Calculated properties

Formula  System  Theory  Remark  Adsorption energy (negative if bound) [eV]
RuO4 adsorbed on amorphous HfO2 with 6.7 OH per nm²  coverage 0.84 per nm², intact  rev-vdW-DF2//r²SCAN+rVV10  not checked against measurements; the gap nearly closes, so it's sensitive to the cell and method; one small patch, and a learned potential made the glass  -0.65